Calculated properties

Within PBEsol, defect chalcopyrite CdGa<sub>2</sub>Te<sub>4</sub> (under uniaxial strain of +1.5% in the [001] direction) is found to have an energy relative to the unstrained structure of 0.612 meV atom⁻¹ and a uniaxial stress (+ tensile, − compressive) of 0.439 GPa.
Within PET-OMAD-S (machine-learned potential), Zr<sub>3</sub>Si<sub>3</sub>Sb<sub>8</sub> (space group P-6) (remark: without LO-TO splitting) is found to have a top zone-centre optical mode of 274 cm^-1.